Computed values

At the ωB97X-D3(BJ) level, gaseous RuH2⁺ (quartet, rearranged, cation of: ruthenium dihydride) shows a shortest Ru–H distance of 1.803 Å and a H–Ru–H valence angle of 26 °.
At the ωB97X-D3(BJ) level, gaseous RuH2(CO)⁺ (doublet, rearranged, cation of: carbonyldihydridoruthenium) (remark: a ground state's spin is unsure) shows a shortest Ru–H distance of 1.645 Å and a Ru–C distance of 1.859 Å.